ScHfC2N5 (C2) by r2SCAN+rVV10 => volumetric mass density 4.83 g cm⁻³, formation energy with respect to competing phases 32 meV/atom, cohesive energy 6.62 eV atom⁻¹
LiSi2N3 (Cmc21) by r2SCAN meta-GGA => volumetric mass density 3.00 g cm⁻³, formation energy with respect to competing phases -108 meV/atom, cohesive energy 5.54 eV atom⁻¹
Ta4N (P21/c) by r2SCAN meta-GGA => volumetric mass density 15.73 g cm⁻³, formation energy with respect to competing phases 7 meV/atom, cohesive energy 7.94 eV atom⁻¹, DOS at the Fermi level 0.40 per eV per atom
palladium monocarbide (P-1) by r2SCAN+rVV10 => volumetric mass density 8.29 g cm⁻³, formation energy with respect to competing phases 72 meV/atom, cohesive energy 6.01 eV atom⁻¹, DOS at the Fermi level 0.44 per eV per atom